{"formula": "OH-terminated α-cristobalite SiO2(101), 4.9 single SiOH/nm²", "case": "reaction O-Ru(C5H5)* + H2O + H2O → O-Ru(OH)* + CpH + H2O (co-reactant's ligand exchange; following O-H* + RuCp2 → O-Ru(C5H5)* + CpH; the grafted Ru is bonded to one O and one OH of the surface), 1.63 nm² supercell", "xc": "rev-vdW-DF2//r²SCAN+rVV10", "remark": "not checked against measurements", "co-adsorption energy of both molecules before reaction (negative if bound) [eV]": -1.55, "reaction energy (from the separated reactants to the separated products) [eV]": 2.88, "reaction energy (from the separated reactants to the separated products, at the best site found) [eV]": 2.71}